Simulation summary

Calculations on a film of cubic TaN(100) on NaI(100) with r2SCAN+rVV10 (remark: this method failed a lab check: work of separation) yield a work per unit area to separate the interface into two free surfaces of 0.492 J/m^2.

With r2SCAN+rVV10, we obtain for a film of Li3TaO4(001) on KZnF3(100) a work per unit area to separate the interface into two free surfaces of 1.61 J/m^2, a smallest cross-interface atomic separation of 1.99 Å and a potential step due to the interface dipole of 0.187 eV.

Calculations on a film of BaO(100) on CaF2(110), lattice match 2 with r2SCAN+rVV10 yield a work per unit area to separate the interface into two free surfaces of 0.550 J/m^2, a smallest cross-interface atomic separation of 2.39 Å and a potential step due to the interface dipole of -0.385 eV.

Calculations on a film of hexagonal CdSe(10-10) on BaB2O4(11-20) with r2SCAN+rVV10 yield a work per unit area to separate the interface into two free surfaces of 0.968 J/m^2, a smallest cross-interface atomic separation of 2.26 Å and a potential step due to the interface dipole of 2.22 eV.